compound & theory & remark & 0 K thermochemical limit for the reaction [eV] \\
\hline
the gas-phase dissociative electron attachment e⁻ + Mo(NtBu)2 → Mo(NtBu) + NtBu⁻ & r2SCAN-D4//ωB97X-D3(BJ) & not checked against measurements; a ground state's spin is unsure & 4.77 \\